Simulation summary

Q: What does r2SCAN+rVV10//rev-vdW-DF2 give for ring opening of adsorbed cyclo[C(CH)CH(O)CHCCCH] to CHCCHCCCHCHO* on Ru(101̄1) (remark: not checked against measurements)?
A: The surface reaction energy ΔE, each adsorbate in its own cell is -0.68 eV.

Q: What does RPBE//rev-vdW-DF2 give for the elementary step SiH₃* + * → SiH₂* + H* on Cu(111)?
A: The E_a from the adsorbed reactant is 0.50 eV.

Task: estimate the PBEsol on r2SCAN geometries result for the recoil ejection of F from the surface of hydrogen-terminated silicon (111) surface (one H per topmost atom) after replacing 0.9 hydrogen atoms per square nanometer with fluorine (kick along the outward normal to the F atom, which has 1 F-Si bond to the surface and is outermost, 1.15 nm² cell at 0 K) (remark: the same calculation in r2SCAN missed its lab check on differences between elements' cohesive energies).
Answer: ΔE for removal of neutral F to infinity (all atoms frozen) 6.18 eV

Q: What does LC-ωPBE-D3(BJ)/SMD//B3LYP-D4 give for the aqueous cleavage of the Ti-O bond of Ti(OH)3-OTi(OH)3 (a cluster model of TiO2) by OH⁻ (3 further explicit waters, etchant at 1 mol/L, hydrolysis) (remark: this method missed its lab check; the metal has fewer neighbors than in many solids, so may react far more easily than its film; the metal may hold too few waters; ωB97M-V's barriers on metals are below measured ones; forms with a further bridge, which can be much lower, were left out)?
A: The Gibbs energy of activation at 25 °C taken as the largest increase from the reactants or any preceding minimum is 38.7 kJ/mol and the log10 of the Eyring rate constant per bond (s⁻¹) at 25 °C and 1 M etchant is 6.0.

Q: What does harmonic transition-state theory on rev-vdW-DF2 give for the reaction Ni(CH2CHCH2)(Cp)* → Ni(CH2CHCH2)* + (Cp)* on Al/Ni-terminated NiAl(110) precovered with 12.8 Al per nm² (0.94 nm² cell) (remark: this method missed its lab check on clean surfaces' barriers; the surface itself rearranges; DFT didn't follow the whole path)?
A: The log10 k_b (s⁻¹ per site, unit coverages) at 300 °C is -11.9.

Q: What does transition-state theory on rev-vdW-DF2//r2SCAN+rVV10 give for the etch step *AlF + *N + HF(g) + H2O(g) → *AlF-F + *N-H + H2O(g) (HF splitting its H-F bond over AlF and N, with H2O as the proton's relay) on (101̄0) face of AlN with one F adsorbed on each topmost Al site and one H on each topmost N site (0.93 nm² cell) (remark: not checked against measurements; the products lie above the transition state)?
A: The log₁₀ of the surface reaction rate constant k (s⁻¹) from the adsorbed state at 25 °C is -27.0, the log₁₀ of the surface reaction rate constant k (s⁻¹) from the adsorbed state at 250 °C is -11.0 and the log₁₀ of the surface reaction rate constant k (s⁻¹) from the adsorbed state at 600 °C is -2.4.

Task: estimate the PBE0-D3(BJ)//ωB97X-D3(BJ) result for the gas-phase dissociative electron attachment e⁻ + Fe(PF3)2 → Fe(PF3) + PF3⁻ (remark: not checked against measurements; a ground state's spin is unsure).
Answer: 0 K thermochemical limit for the reaction 1.24 eV

Task: estimate the r2SCAN+rVV10//rev-vdW-DF2 result for the surface reaction ZnF(ads) + H(ads) → Zn(ads) + HF(ads) on Rh(111) (remark: the same calculation in rev-vdW-DF2 missed its lab check; the saddle is only one stage's, and another may be higher; DFT didn't follow the whole path; the slab's lower magnetic state isn't used; the top lies below the separated reactants or products).
Answer: ΔE‡ from the separately adsorbed reactants 1.01 eV

Task: estimate the RPBE ΔSCF on r2SCAN+rVV10 geometries result for a Nb atom (bonded to 5 Cl) of gaseous niobium pentachloride (NbCl5) (isolated molecule) (remark: its lab check passed, but lacked some of these elements; its calibration, in a metal, may not carry over; less sure for a transition metal in a compound).
Answer: Nb 3d5/2 core ionization energy (vacuum-level reference, calibrated using one measured peak) 214.17 eV

Task: estimate the DFT (PBEsol) result for Cl on the Si sublattice at the Σ5 (310)[001] symmetric tilt GB of NiSi₂ with the fluorite structure (one solute atom per 0.92 nm²) (remark: not checked against measurements; the solute relaxes over 1 Å off that site).
Answer: segregation energy at the most stable site, relative to a substitutional site in bulk NiSi₂ (negative = favorable segregation) -1.45 eV

Task: estimate the B2GP-PLYP-D3(BJ)//ωB97X-D3(BJ) result for the gas-phase dissociative electron attachment e⁻ + AlMe2(NiPr2) → AlMe(NiPr2)⁻ + CH3 (remark: not checked against measurements).
Answer: 0 K thermochemical limit for the reaction 2.59 eV

Task: estimate the one-shot HSE06 on r2SCAN+rVV10 orbitals and geometries result for a Pca2_1 Hf₀.₅Zr₀.₅O₂ (011) slab in vacuum (6 cation layers) (polar axis c, Hf and Zr in alternate planes, bare) (remark: not checked against measurements; includes the effect of the field from its faces' net charge; it may have no barrier to the lower form; only metastable).
Answer: slab energy in excess of the bulk crystal divided by the total area of both surfaces 1.730 J m-2 and total energy relative to the bulk m-phase (P21/c) 740.5 meV per cation

Task: estimate the PBEsol on r2SCAN+rVV10 geometries result for a free-standing (101) film of 6 cation layers cut from polar orthorhombic (Pca21) HfO2 (polar axis c, bare) (remark: not checked against measurements).
Answer: parent bulk phase energy with the monoclinic (P21/c) bulk set to zero 60.0 meV per cation

Q: What does HSE06 at r2SCAN's lattice give for the zinc-carbon pair (Zn(In)–C(O)) in cubic In₂O₃ (charge +3, C1 symmetry, local vibrational mode: the 2nd highest of 3) (remark: its lab check passed, but had no case like this)?
A: The harmonic vibrational wavenumber is 1365 cm-1.

Task: estimate the a collision-limit estimate on ωB97M(2)//PBE0-D3(BJ) result for the gas-phase reaction As(NCO)3 → As(NCO)2 + NCO (remark: not checked against measurements).
Answer: log10 of the upper limit to the high-pressure-limit rate constant (s⁻¹) at 200 °C -17.3, log10 of the upper limit to the high-pressure-limit rate constant (s⁻¹) at 300 °C -11.0 and log10 of the upper limit to the high-pressure-limit rate constant (s⁻¹) at 400 °C -6.6

Task: estimate the ωB97M-V//r2SCAN+rVV10 result for MoF₆ on amorphous Si₂N₂O with NH₂, OH and NH surface densities of 1.7, 3.4 and 3.4 nm⁻² (coverage 0.85 per nm², intact) (remark: not checked against measurements; one small patch, and a learned potential made the glass; the surface is metastable, as it has a lower form).
Answer: adsorbate binding energy E_b (more negative = stronger binding) -0.65 eV

Q: What does r2SCAN meta-GGA give for the bcc W(001) / 8.3 N atoms per nm² / bcc W(001) junction (listed from the bottom up, close-packed rows parallel) (remark: this method missed its lab check; an idealized interface; it has moments that may be an artifact)?
A: The smallest work of separation among the possible fracture planes is 4.74 J m-2.

Q: What does r2SCAN+rVV10//rev-vdW-DF2 give for the OH overlayer on ZrSi₂(021) (Si termination, c < a < b) (0.92 nm² cell) (remark: not checked against measurements; lies above a mixture of thinner and denser layers in rev-vdW-DF2)?
A: The mean reaction energy per adsorbate for forming the adlayer from H₂O(g) and H₂(g), at 6.6 nm⁻² is -1.26 eV.

Task: estimate the r2SCAN-D4//ωB97X-D3(BJ) result for the gas-phase dissociative ionization e⁻ + SiF2(NMe2) → SiF2⁺ + NMe2 + 2 e⁻ (remark: not checked against measurements).
Answer: 0 K thermochemical limit for the reaction 12.61 eV

Task: estimate the r2SCAN meta-GGA result for a Zn atom (neighbours O at 1.84, 1.88 and 1.90 Å; nearest metal Zn at 3.02 Å; 2.11 Å from the defect) at an O vacancy (charge +2; the missing O was bonded to 2 Ga and 1 Zn; nearest metals Zn at 2.1 Å, Ga at 2.7 Å, Ga at 2.9 Å, Ga at 3.3 Å and Ga at 3.3 Å) in non-crystalline In–Ga–Zn oxide with [In]:[Ga]:[Zn] = 1:2:1 (remark: such values missed their lab check; a learned potential made the glass; includes a lasting rearrangement of the glass).
Answer: ⁶⁷Zn C_Q 56.0 MHz and electric-field-gradient (EFG) asymmetry η 0.25

Task: estimate the DFT (PBEsol) result for rutile TiO2 with 2 Al for Ti and 1 O vacancy in 12 formula units (one quasi-random cell, stress-free, space group P1, the ideal rutile cell's axes a ≤ b) (remark: not checked against measurements; the cell is polar, so this may be a frozen ferroelectric's response; undoped rutile TiO2 comes out much too soft; includes local shifts around the defects).
Answer: ionic polarization calculated from formal charges 3.4 μC/cm²

Task: estimate the one-shot HSE06 on r2SCAN+rVV10 orbitals and geometries result for a free-standing (0001) film of 8 cation layers cut from α (corundum, R-3c) Al2O3 (indexed on a 4.8 × 4.8 × 13.0 Å cell, with 1 HCl taken up on each face per 20 Å² cell) (remark: not checked against measurements; sensitive to the arrangement of H; the k-mesh can miss a band edge).
Answer: E_vac − E_VBM averaged over both surfaces 9.50 eV, mean electron affinity of the two faces 2.47 eV and calculated bandgap energy (counting any surface states) 7.0 eV

Q: What does rev-vdW-DF2 give for solid Al(C2H6Te)Br3 (C2H6Te has SMILES C[Te]C) (molecular crystal, space group Pbcm, 4 formula units per primitive cell)?
A: The density is 3.020 g/cm3, the shortest unit-cell edge is 6.565 angstrom, the intermediate unit cell dimension is 10.612 angstrom, the longest lattice parameter is 13.397 angstrom and the Γ-point frequency of the lowest optical branch is 11 cm-1.

Task: estimate the rev-vdW-DF2//r2SCAN+rVV10 result for NO on clean Ge(100)-p(2×2) with buckled dimers (coverage 0.78 per nm², intact) (remark: the same calculation in r2SCAN+rVV10 missed its lab check).
Answer: adsorbate binding energy E_b (more negative = stronger binding) -0.87 eV

Q: What does r2SCAN+rVV10 give for Y on the Al site at the 180° domain boundary on the (101̄0) plane in wurtzite AlN (the zigzag inversion boundary IDB*, at -2% biaxial strain across the polar axis, charge 0, one defect per 92 Å² of wall) (remark: not checked against measurements)?
A: The defect binding energy at the domain wall, where positive values favour binding is 0.049 eV and the magnitude of the defect energy difference between the two domains is 0.000 eV.

Task: estimate the HSE06 hybrid DFT result for palladium substituting for aluminum in zinc-blende AlAs.
Answer: full width at half maximum of the emission band at 300 K for electron capture at charge 0 0.23 eV

Q: What does a collision-limit estimate on ωB97M(2)//PBE0-D3(BJ) give for the gas-phase reaction AlEtCl2 → AlCl2 + Et (remark: not checked against measurements)?
A: The log10 of the upper limit to the high-pressure-limit rate constant (s⁻¹) at 200 °C is -17.2, the log10 of the upper limit to the high-pressure-limit rate constant (s⁻¹) at 300 °C is -10.8 and the log10 of the upper limit to the high-pressure-limit rate constant (s⁻¹) at 400 °C is -6.4.

Task: estimate the r2SCAN meta-GGA result for an In atom (bonded to 6 O; 3.74 Å from the defect) at interstitial H (charge +1; as a hydroxyl; nearest metals Zn at 2.5 Å, Zn at 2.5 Å, Zn at 2.5 Å, Zn at 2.6 Å and Zn at 2.7 Å) in non-crystalline In-Zn oxide of metal composition In:Zn = 1:3 (remark: such values missed their lab check, which had only other elements; a learned potential made the glass).
Answer: C_Q(¹¹⁵In) -205 MHz and electric-field-gradient (EFG) asymmetry η 0.80

Q: What does DD-r2SCAN give for the silicon-nitrogen pair (Si(Ga)–N(O)) in monoclinic InGaZnO₄ in #10 (with its cations ordered, in its lowest form at each charge) (remark: not checked against measurements)?
A: The relaxation volume in charge state 0 is -2.5 Å^3, the dE_f/dε for biaxial strain in the (001) plane, tension positive, q = 0 is 98 meV/% and the strain derivative of the defect formation energy under uniaxial tension along [100], charge state 0 is 11 meV/%.

Q: What does PBEsol on r2SCAN geometries give for Mo dissolved in tetragonal WSi₂ in #139 (rich limits set by the pure elements or spontaneous vacancies, ignoring other compounds) (remark: the same calculation in r2SCAN missed its lab check; may not be converged with the cell's size; this route is in doubt)?
A: The equilibrium E_a for W-vacancy-assisted diffusion from the ground-state site, W-rich is 10.13 eV and the activation energy for W-vacancy-mediated diffusion at equilibrium under Si-rich conditions, referenced to the most stable site is 8.79 eV.

Task: estimate the DFT (PBEsol) result for a periodic stack of TiO₂ and GeO₂ (001) layers sharing one rutile lattice (7 and 1 cation planes in turn, stress-free, space group C2/m, the ideal rutile cell's axes a ≤ b) (remark: the same calculation in PBEsol on the r2SCAN+rVV10 structure missed its lab check).
Answer: a-axis high-frequency permittivity ε_∞ 6.79, electronic dielectric constant ε_∞ along b 6.79 and ε^∞_cc 8.14

Task: estimate the optB88-vdW on rev-vdW-DF2 geometries result for an ordered monolayer of the thiol C11H24S (R-SH → RS* + ½ H2, R = undecyl) on pristine Ag(111) (5.56 molecules per nm², 2 per cell) (remark: this kind of calculation missed its lab check; without the metal adatoms that real thiolates bind; such changes were mostly too negative; noisy by about 0.05 eV).
Answer: work function change upon coating -0.89 eV